β-Si3N4(0001) with mixed OH/NH termination (6.0 and 6.0 groups per nm², respectively), reaction Ru(tmm)(CO)3 → Ru(tmm)(CO)2* + CO (Ru(tmm)(CO)3 = tricarbonyl(trimethylenemethane)ruthenium) at a full inhibitor layer of (dimethylamino)trimethylsilane (bound by SiMe3(NMe2) + H* → SiC3H9* + C2H7N; 2.0 per nm²), less one molecule per cell,, 1.50 nm² cell, gas at 10 Pa by transition-state theory on HSE06-D3(BJ)//r²SCAN+rVV10 (remark: not checked against measurements; the slab has a lower form; with estimated vibrations) => Ea for desorption of the gaseous product (Arrhenius, 250 °C) 0.12 eV, log10 of the first-order rate constant for desorption of the gaseous product in s⁻¹ at 250 °C 12.3
a-Al2O3 (7.2 OH/nm²), reaction O-H* + Mo(MeCp)(CO)2(NO) → O-Mo(CO)2(NO)* + MeCpH (Mo(MeCp)(CO)2(NO) = dicarbonyl(methylcyclopentadienyl)(nitrosyl)molybdenum), 1.11 nm² cell, gas at 10 Pa by transition-state theory on rev-vdW-DF2//r²SCAN+rVV10 (remark: not checked against measurements; one patch of a glass that a learned potential made; the slab has a lower form; with estimated vibrations) => Ea for desorption of the gaseous product (Arrhenius, 250 °C) 0.67 eV, log10 of the first-order rate constant for desorption of the gaseous product in s⁻¹ at 250 °C 11.2
amorphous SiO2 with 4.1 OH per nm², reaction O-H* + Hf(MeCp)2Me2 → O-Hf(MeCp)2Me* + CH4 (Hf(MeCp)2Me2 = dimethylbis(methylcyclopentadienyl)hafnium) at a full inhibitor layer of acetic acid (bound by AcOH + OH* → C2H3O2* + H2O; 3.4 per nm²), less one molecule per cell,, 1.45 nm² cell, gas at 10 Pa by transition-state theory on r²SCAN+rVV10 (remark: not checked against measurements; one patch of a glass that a learned potential made; the separated products may be too high; the slab has a lower form; with estimated vibrations) => Ea for desorption of the gaseous product (Arrhenius, 250 °C) 0.10 eV, log10 of the prefactor of desorption of the gaseous product in s⁻¹ at 250 °C 13.0, log10 of the first-order rate constant for desorption of the gaseous product in s⁻¹ at 250 °C 12.0
amorphous HfO2 with 6.7 OH per nm², reaction OH* + Hacac → acac* + H2O (Hacac = acetylacetone (enol)), 1.19 nm² cell, gas at 10 Pa by transition-state theory on rev-vdW-DF2//r²SCAN+rVV10 (remark: not checked against measurements; one patch of a glass that a learned potential made) => Ea for desorption of the gaseous product (Arrhenius, 250 °C) 0.50 eV, log10 of the first-order rate constant for desorption of the gaseous product in s⁻¹ at 250 °C 11.5
Mo(110) (clean surface), reaction CHO2* → H* + CO2 at a full inhibitor layer of HCOOH (bound by HCOOH → CHO2* + ½ H2; 7.2 per nm²), 1.54 nm² cell by transition-state theory on r²SCAN+rVV10 (remark: this method missed its lab check on layers' densities and losses) => Ea for desorption of the gaseous product (Arrhenius, 250 °C) 1.29 eV, log10 of the prefactor of desorption of the gaseous product in s⁻¹ at 250 °C 17.0, log10 of the first-order rate constant for desorption of the gaseous product in s⁻¹ at 250 °C 4.5
Si(100)-(2×1), with one H on each dimer atom, reaction Si-H* + RuCp2 → Si-Ru(C5H5)* + CpH (RuCp2 = bis(cyclopentadienyl)ruthenium), 1.18 nm² cell, gas at 10 Pa by transition-state theory on rev-vdW-DF2//r²SCAN+rVV10 (remark: not checked against measurements) => Ea for desorption of the gaseous product (Arrhenius, 250 °C) 0.55 eV, log10 of the first-order rate constant for desorption of the gaseous product in s⁻¹ at 250 °C 12.8
Ru(0001) (clean surface), reaction [C5H6O2]H* + Hf(NEtMe)4 → [C5H6O2]Hf(NEtMe)3* + HNEtMe (Hf(NEtMe)4 = tetrakis(ethylmethylamido)hafnium) at a full inhibitor layer of acetylacetone (enol) (bound by Hacac → C5H7O2* + ½ H2; 2.5 per nm²), 1.57 nm² cell, gas at 10 Pa by transition-state theory on r²SCAN+rVV10 (remark: not checked against measurements; with estimated vibrations) => Ea for desorption of the gaseous product (Arrhenius, 250 °C) 0.86 eV, log10 of the prefactor of desorption of the gaseous product in s⁻¹ at 250 °C 16.1, log10 of the first-order rate constant for desorption of the gaseous product in s⁻¹ at 250 °C 7.9
a-TiO2 (4.1 OH/nm²), reaction [C5H13O2Si]* + Ru(tmm)(CO)3 → [C5H13O2Si]Ru(tmm)(CO)2* + CO (Ru(tmm)(CO)3 = tricarbonyl(trimethylenemethane)ruthenium) at a full inhibitor layer of trimethoxy(propyl)silane (bound by Si(nPr)(OMe)3 + H* → SiC5H13O2* + CH4O; 2.0 per nm²), 1.46 nm² cell, gas at 10 Pa by transition-state theory on ωB97M-V//r²SCAN+rVV10 (remark: not checked against measurements; one patch of a glass that a learned potential made; with estimated vibrations) => Ea for desorption of the gaseous product (Arrhenius, 250 °C) 0.20 eV, log10 of the first-order rate constant for desorption of the gaseous product in s⁻¹ at 250 °C 12.4
bare Cu(111), reaction CH3S* + H2 → MeSH + H* at a full inhibitor layer of methanethiol (bound by MeSH → CH3S* + ½ H2; 6.1 per nm²), 1.48 nm² cell, gas at 10 Pa by transition-state theory on rev-vdW-DF2//r²SCAN+rVV10 (remark: r2SCAN+rVV10 missed its lab check on layers' densities and losses) => Ea for desorption of the gaseous product (Arrhenius, 250 °C) 0.45 eV, log10 of the first-order rate constant for desorption of the gaseous product in s⁻¹ at 250 °C 12.0
amorphous Ta2O5 with 4.7 OH per nm², reaction C4H12NOSi* + H2O → C4H13NOSi + OH* at a full inhibitor layer of bis(dimethylamino)dimethylsilane (bound by SiMe2(NMe2)2 + H* → SiC4H12N* + C2H7N; 3.1 per nm²), 1.27 nm² cell, gas at 10 Pa by transition-state theory on HSE06-D3(BJ)//r²SCAN+rVV10 (remark: r2SCAN+rVV10 missed its lab check on layers' densities and losses; one patch of a glass that a learned potential made; the slab has a lower form) => Ea for desorption of the gaseous product (Arrhenius, 250 °C) 0.65 eV, log10 of the first-order rate constant for desorption of the gaseous product in s⁻¹ at 250 °C 11.8
amorphous MoO3 with 4.1 OH/nm² (model of the native oxide on Mo), reaction O-H* + Hf(NMe2)4 → O-Hf(NMe2)3* + HNMe2 (Hf(NMe2)4 = tetrakis(dimethylamido)hafnium) at a full inhibitor layer of acetic acid (bound by AcOH + OH* → C2H3O2* + H2O; 4.1 per nm²), less one molecule per cell,, 1.46 nm² cell, gas at 10 Pa by transition-state theory on HSE06-D3(BJ)//r²SCAN+rVV10 (remark: not checked against measurements; a structure isn't fully relaxed; its electronic state is in doubt; one patch of a glass that a learned potential made; the reference layer relaxed to a lower form; with estimated vibrations) => Ea for desorption of the gaseous product (Arrhenius, 250 °C) 0.65 eV, log10 of the first-order rate constant for desorption of the gaseous product in s⁻¹ at 250 °C 12.5
amorphous WO3 with 4.1 OH per nm² (a model of tungsten's native oxide), reaction O-H* + Hf(MeCp)2Me2 → O-Hf(MeCp)2Me* + CH4 (Hf(MeCp)2Me2 = dimethylbis(methylcyclopentadienyl)hafnium), 1.46 nm² cell, gas at 10 Pa by transition-state theory on ωB97M-V//r²SCAN+rVV10 (remark: not checked against measurements; one patch of a glass that a learned potential made) => Ea for desorption of the gaseous product (Arrhenius, 250 °C) 0.07 eV, log10 of the first-order rate constant for desorption of the gaseous product in s⁻¹ at 250 °C 12.6